Simulation summary

B3LYP-D4/C-PCM gives the first intermediate in the aqueous cleavage of the Si-Si bond of SiH(SiH3)2-SiH3 (a cluster model of silicon) by OH⁻ (6 further explicit waters, etchant at 1 mol/L, associative path; at this point: adduct) a Si–Si(leaving group) distance of 2.563 Å, a d(Si–O) of the new bond of 1.858 Å and an angle between the newly formed bond and the leaving-group bond of 171 degrees.